## monoclinic hafnium oxide (P2<sub>1</sub>/c, no. 14), interstitial Mo atom, charge +1, spin 1/2, about C1 symmetry, nucleus: Mo with 6 O at 2.10 to 2.23 Å and 3 Hf at 2.58 to 2.70 Å, part of the defect and with the most spin
HSE results
remark: not checked against measurements
C<sub>Q</sub>(⁹⁵Mo): 5.13 MHz
η<sub>EFG</sub>: 0.74

## silicon, interstitial Mo atom, charge +1, spin 1/2, about C3v symmetry, nucleus: Mo with 10 Si at 2.43 to 2.80 Å, part of the defect and with the most spin
r2SCAN on HSE06 geometries results
remark: not checked against measurements; sensitive to the k-mesh
C<sub>Q</sub>(⁹⁵Mo): -1.09 MHz